First-principles data

TiMoN$_{2}$ [P4/mmm, #123]
functional: DFT-r2SCAN
magnetic moment per atom: 0.0 μB/atom

tetragonal spinel copper manganite
functional: DFT-r2SCAN
magnetic moment per atom: 0.0 μB/atom

CuV$_{6}$O$_{15}$ [P$\bar{1}$, #2]
functional: DFT-r2SCAN
magnetic moment per atom: 0.0 μB/atom

Fe$_{3}$Sb$_{4}$O$_{6}$F$_{6}$ [R3m, #160]
functional: r2SCAN+U
magnetic moment per atom: 0.0 μB/atom

CrTiTe$_{4}$ [C2/m, #12]
functional: r2SCAN+rVV10
magnetic moment per atom: 0.4 μB/atom

Cu$_{2}$NiMn$_{3}$O$_{8}$ [R$\bar{3}$m, #166]
functional: DFT-r2SCAN
magnetic moment per atom: 0.5 μB/atom
expt.: CuNi0.5Mn1.5O4 (alloy, spinel): saturation moment per atom = 0.45 μB (4.2 K)

RuP$_{3}$O$_{9}$ [P$\bar{1}$, #2]
functional: DFT-r2SCAN
magnetic moment per atom: 0.0 μB/atom

GdCuO2 [R-3m]
functional: DFT-r2SCAN
magnetic moment per atom: 0.0 μB/atom